gaseous RuCl(CO)3 (name: tricarbonylchlororuthenium) was studied in ωB97X-D3(BJ), where its zero-point vibrational energy (ZPVE) equals 0.714 eV, its lowest vibrational frequency in the harmonic approximation equals 55 cm^-1 and its max. harmonic vib. freq. equals 2259 cm^-1.
Within RPBE, chlorine displaced off-center from the aluminum lattice site in Al₂La (space group Fd-3m, No. 227) (remark: not checked against measurements) is found to have an E_f − E_f,min for Cl sites, Al-rich limit bounded by zero native defect formation energy of 2.12 eV, an E_f − E_f,min for Cl sites, La-rich limit bounded by zero native defect formation energy of 0.00 eV and a ΔE_f relative to the most stable Cl site (midpoint chemical potentials) of 0.39 eV.
Within rev-vdW-DF2, BN* on the Si-terminated RhSi(011) surface (MnP structure type, axes b < a < c) is found to have a shortest interfacial B–Rh bond, adsorbate B to surface Rh of 2.03 Å, a shortest interfacial N–Si bond, adsorbate N to surface Si of 1.74 Å and a d_B–N of the adsorbed species of 1.33 Å.
An O atom (bonded to 1 Ga and 2 Zn; 3.06 Å from the defect) at interstitial H (charge -1; as H on metal; nearest metals Ga at 1.6 Å, Zn at 3.1 Å, Zn at 3.2 Å, Ga at 3.2 Å and Zn at 3.3 Å) in a-InGaZnO4 at a low density of 5.24 g/cm³ was studied in r2SCAN meta-GGA (remark: such values missed their lab check; a learned potential made the glass; usually not the lowest form at this charge), where its C_Q(¹⁷O) equals 5.73 MHz and its asymmetry parameter η of the electric field gradient tensor equals 0.53.
The reaction BuPO3H2 → O2P(OH)Bu* + H* (by O-H scission; BuPO3H2 = butylphosphonic acid) on bare C54-TiSi2(001) (1.57 nm² cell) was studied in r2SCAN+rVV10 (remark: the slab has a lower form), where its q_Bader of the reacting Ti atom at the transition state equals 1.44 e, its q_Bader of the reacting Si atom at the transition state equals -0.44 e and its q_Bader of the reacting H atom at the transition state equals 0.17 e.
Within optB88-vdW//rev-vdW-DF2, NH2N on Ru(10-15) (remark: the same calculation in rev-vdW-DF2 missed its lab check) is found to have a formation energy relative to NH3(g) and H2(g) of 0.47 eV.
The reaction [C6H6N]* + MoCl5 → Cl* + [C6H6N]MoCl4 at a full inhibitor layer of aniline (bound by aniline + OH* → C6H6N* + H2O; 2.7 per nm²), less one molecule per cell, on a-TiO2 (4.1 OH/nm²) (simulation cell cross-section 1.46 nm²) was studied in optB88-vdW//r2SCAN+rVV10 (remark: not checked against measurements; one patch of a glass that a learned potential made; the separated products may be too high), where its reaction energy between isolated reactants and isolated products equals -0.77 eV.
gaseous GaBr3(C2H4)⁻ (doublet, anion of: tribromo(ethylene)gallium) was studied in ωB97X-D3(BJ), where its Ga partial atomic charge (Hirshfeld) equals 0.30 e, its Hirshfeld partial charge on each bromine atom equals -0.33 e, its Hirshfeld charge on the C2H4 ligand equals -0.29 e, its net Hirshfeld spin population at the Ga site equals 0.08, its Hirshfeld atomic spin population of each Br equals 0.01 and its Hirshfeld spin population on the ethylene ligand equals 0.87.
An isolated [111] wire in vacuum, 0.94 nm in diameter, of Mo (molybdenum) (space group No. 229) (periodic cell of 12 atoms, current parallel to the wire, at 300 K) was studied in PBEsol + non-self-consistent spin-orbit coupling on rescaled r2SCAN geometries (remark: not checked against measurements; functionals differ widely on its moments; the k-mesh may miscount a channel), where its ballistic conductance for a Fermi level shift of -0.2 eV equals 11.7 G₀, its ballistic conductance for a Fermi level shift of -0.1 eV equals 11.6 G₀, its ballistic conductance for a Fermi level shift of +0.1 eV equals 11.9 G₀ and its ballistic conductance for a Fermi level shift of +0.2 eV equals 14.8 G₀.
the gas-phase dissociative ionization e⁻ + ScCp3 → ScCp2⁺ + Cp + 2 e⁻ was studied in r2SCAN-D4//ωB97X-D3(BJ) (remark: not checked against measurements), where its thermodynamic threshold (T = 0 K) equals 8.11 eV.
Sr-doped m-HfO2 (P21/c), 3.12 cat% Sr, with 1.56% compensating O vacancies (on a (001) polar-phase template at 0% epitaxial strain, in its own energetically favored orientation, one Hf31SrO63 quasirandom configuration) was studied in HSE06 on r2SCAN+rVV10 geometries (remark: not checked against measurements), where its theoretical band gap (counting any defect levels) equals 5.46 eV.
the gas-phase dissociative electron attachment e⁻ + TeMe(SH) → Te(SH) + CH3⁻ was studied in PBE0-D3(BJ)//ωB97X-D3(BJ) (remark: not checked against measurements), where its thermodynamic threshold (T = 0 K) equals 2.22 eV.
Within ωB97M-V/SMD//B3LYP-D4, HF-assisted hydrolysis of the Si–H bond of the silicon cluster model SiH(SiH3)2-H in aqueous solution (3 additional explicit water molecules, 1 M etchant, associative mechanism) (remark: this method missed its lab check; in ωB97M-V/SMD it lies below a neighboring minimum, so is no barrier from that side) is found to have a ΔG(separated reactants → TS2) for Si–H bond cleavage with transfer of H at 25 °C of 122.1 kJ/mol.
Ca and Zr co-doped wurtzite GaN (8.33% and 8.33% of cation sites, respectively) (zero stress, single Ga40Ca4Zr4N48 SQS, monodomain state) was studied in DFT (PBEsol) (remark: the same calculation in r2SCAN+rVV10 missed its lab check), where its d33 equals 6.0 pm/V, its d31 equals -2.7 pm/V, its d15 equals -4.2 pm/V and its effective thin-film piezoelectric constant d33,f, clamped in plane, along c equals 4.02 pm/V.
Within scalar-relativistic r2SCAN, an isolated neutral Br–Lu atom pair (spin treatment: unrestricted, state: lowest found) is found to have a difference between the numbers of majority- and minority-spin electrons at 1.8 Å of 0.00, a difference between the numbers of majority- and minority-spin electrons at 2 Å of 0.00 and a difference between the numbers of majority- and minority-spin electrons at 2.2 Å of 0.00.
YPd2Si2 (space group No. 139) (r2SCAN-optimized geometry) was studied in LAK, where its (ρ₀λ)_a, constant mean free path equals 14.9 ×10⁻¹⁶ Ω m², its ρ₀λ product along c (constant mean free path approximation) equals 7.58 ×10⁻¹⁶ Ω m² and its ρλ product (constant mean free path, from the direction-averaged conductivity) equals 11.3 ×10⁻¹⁶ Ω m².
Within HSE06 hybrid DFT, Ru on Mo's site in 3R-MoS2 (space group R3m) (with the pure elements as reservoirs) (remark: a lower state may be missing; a hybrid suits this metal reservoir poorly; not checked against measurements) is found to have an energy of formation for net charge -1 with the electron chemical potential at the VBM of 3.85 eV.
The Zr(Al) defect in wurtzite aluminium nitride (minimum-energy configuration at every charge state) was studied in HSE06 hybrid DFT (remark: not checked against measurements), where its ε(+1/0) − E_VBM at ΔV/V = -1.5% (hydrostatic) equals 4.601 eV, its ε(+1/0) − E_VBM at ΔV/V = +1.5% (hydrostatic) equals 4.557 eV, its Fermi level above E_V at which the stable charge state changes between +1 and 0, with -2% biaxial strain in the (001) plane equals 4.861 eV, its Fermi level above E_V at which the stable charge state changes between +1 and 0, with +2% biaxial strain in the (001) plane equals 4.315 eV, its ε(+1/0) − E_VBM for the lowest-energy orientation under [100] uniaxial stress at -1% strain equals 4.613 eV and its ε(+1/0) − E_VBM for the lowest-energy orientation under [100] uniaxial stress at +1% strain equals 4.507 eV.
Within PBEsol + Boltzmann transport with a constant mean free path, TiNiAs (space group No. 62) (after r2SCAN structural relaxation, unit cell with b < a < c) (remark: not checked against measurements) is found to have an orbital MR (B ⊥ I, Bλ = 100 T nm, three-axis average) of 2.7 %, an orbital MR (B ⊥ I, Bλ = 1000 T nm, three-axis average) of 55 %, a longitudinal orbital MR ratio [ρ(B) − ρ(0)]/ρ(0) at Bℓ = 100 T nm, three-axis mean of 1.8 % and a longitudinal orbital MR ratio [ρ(B) − ρ(0)]/ρ(0) at Bℓ = 1000 T nm, three-axis mean of 33 %.
SiI2N(CH3)2* on Si-terminated TaSi2(10-12) was studied in r2SCAN+rVV10//rev-vdW-DF2 (remark: the same calculation in rev-vdW-DF2 missed its lab check), where its formation energy with respect to gaseous CH4, NH3, SiH4, HI and H2 equals -1.66 eV.
Within optB88-vdW//r2SCAN+rVV10, the reaction [C4H9S]* + Ru(tmm)(CO)3 → [C4H9S]Ru(tmm)(CO)2* + CO (Ru(tmm)(CO)3 = tricarbonyl(trimethylenemethane)ruthenium) at a full inhibitor layer of diethyl sulfide (bound by Et2S → C4H9S* + ½ H2; 2.7 per nm²) on Cu (111), bare (simulation cell cross-section 1.48 nm²) (remark: not checked against measurements) is found to have an energy of the adsorbed products relative to the separated reactants of 0.65 eV.
H interstitial in amorphous In-Ga-Zn-O (In:Ga:Zn = 2:2:1) (model 4 (168 atoms/cell)) was studied in HSE06 (relaxed in HSE06) + transition-state theory with r2SCAN prefactors (remark: a learned potential made the glass; the activation energy is too high, to judge by measurements), where its diffusion activation energy of the defect (charge state +1, 100–400 °C) equals 1.20 eV and its base-10 logarithm of the diffusivity prefactor D_0 in cm²/s in the +1 charge state, 100–400 °C equals -2.3.
initially bare a-HfO2 with 0.8 HBr adsorbed per nm² (1.20 nm^2 surface supercell) was studied in RPBE//r2SCAN+rVV10 (remark: one patch of a glass that a learned potential made), where its change in vacuum level on surface modification, aligned to the potential in the slab interior equals 0.14 eV.
Within HSE06 on r2SCAN geometries, an In atom (with a share of the trapped electrons; neighbours O at 2.07, 2.10, 2.30 and 2.43 Å; nearest metal Ga at 2.80 Å; 1.67 Å from the defect) at an O vacancy (charge 0; the missing O was bonded to 1 In, 1 Ga and 2 Zn; nearest metals Ga at 1.6 Å, In at 1.7 Å, Zn at 2.4 Å, Zn at 2.5 Å and Zn at 3.5 Å) in In-Ga-Zn oxide (amorphous, 4:1:1 metal atomic ratio) (remark: such values missed their lab check, which had only other elements; a learned potential made the glass) is found to have a ¹¹⁵In quadrupole coupling C_Q (eQV_zz/h) of 296 MHz and an asymmetry parameter η of the electric field gradient tensor of 0.35.
interstitial molecular N2 in amorphous indium gallium oxide (In:Ga = 1:1) (E_C − E_F = 0 eV, reference: N2(g)) was studied in r2SCAN meta-GGA (remark: a learned potential made the glass; not checked against measurements; without dispersion), where its standard deviation among sites neighboring voids of the formation energy of the defect with charge 0 equals 0.49 eV.
Within RPBE ΔSCF on r2SCAN+rVV10 geometries, a C atom (bonded to 3 H and C; one of 3 alike) of intact adsorbed tBuNH2 on bare CoSi2(111), ending in a Si-Co-Si trilayer (coverage 0.91 per nm²) (remark: its lab check passed, but had no case like this; the hole is probably overscreened in this small cell) is found to have a BE(C 1s) relative to the Fermi edge with single-line experimental calibration of 285.06 eV.
Within CCSD(T)//PBE0-D3(BJ), the gas-phase reaction ZnCl(OMe) → Zn(OMe) + Cl is found to have a BDE at 298 K of 437.8 kJ/mol.
the gas-phase reaction InH2(SMe) → InH + MeSH was studied in transition-state theory on PBE0-D3(BJ) (remark: not checked against measurements), where its log10(k∞/s⁻¹) at 200 °C equals -6.2, its log10(k∞/s⁻¹) at 300 °C equals -2.8 and its log10(k∞/s⁻¹) at 400 °C equals -0.4.
the second intermediate in the aqueous cleavage of the Ge-Cl bond of Ge(OH)3-Cl by acid hydrolysis with H3O⁺ (3 further explicit waters, etchant at 1 mol/L, associative path; at this point: adduct) was studied in B3LYP-D4/C-PCM, where its Ge–Cl_LG distance (LG: leaving group) equals 2.442 Å.
The Si(Mo) defect in alpha-molybdenum(IV) telluride was studied in r2SCAN+rVV10 with HSE06 band edges (remark: such peaks were too low in GaN), where its vertical emission energy for radiative hole capture by the -1 state equals 0.59 eV.
Within r2SCAN meta-GGA, an ordered alloy with lead at a site fraction x = 1/16 on the germanium sublattice of Ge (germanium) (space group No. 227) (charge-neutral Ge15Pb cell with F-43m symmetry, under [111] uniaxial tensile stress, remaining stresses zero) is found to have a length of the most stretched Ge–Ge bond at 0% tensile strain of 2.501 Å, a length of the most stretched Ge–Ge bond at 1% tensile strain of 2.519 Å, a length of the most stretched Ge–Ge bond at 2.5% tensile strain of 2.547 Å, a length of the most stretched Ge–Ge bond at 5% tensile strain of 2.597 Å, a length of the most stretched Ge–Ge bond at 7.5% tensile strain of 2.654 Å and a length of the most stretched Ge–Ge bond at 10% tensile strain of 2.722 Å.
The deformation-type intrinsic stacking fault (I2) on (0001) in Ti (titanium) (space group No. 194) (ε_xx = ε_yy = +2%, with x and y in the plane) was studied in LDA on r2SCAN geometries (remark: not checked against measurements), where its fault energy per unit area equals 356 mJ/m².